{"compound": "triclinic HgZn3S2Te2", "space_group": "No. 1", "method": "DFT (PBEsol)", "cell parameter a [Å]": 4.103, "lattice parameter b [Å]": 7.155, "lattice parameter c [Å]": 7.200, "crystal density [g/cm^3]": 5.955, "mean nearest-neighbour distance [Å]": 2.450, "mean separation ⟨d⟩ between zinc and its 4 closest neighbors [Å]": 2.498}